Calculated properties

- SiO2(101) (α-cristobalite, 4.9 single silanols/nm²), band of the Si-O stretch of OH bonded to Si (mixed with the motion of the slab's own bonds; the higher in wavenumber of 2 such; one mode per cell) at the reacting site after the step O-HfCl3* + H2O2 → O-HfCl2(OOH)* + HCl (earlier: HfCl4 binds at O-H and loses Cl as HCl), supercell cross-section 1.6 nm²: GGA-PBEsol (remark: not checked against measurements; the product may have lower forms; rough, from few k-points) in-plane IR intensity per cell (x + y) 110 km/mol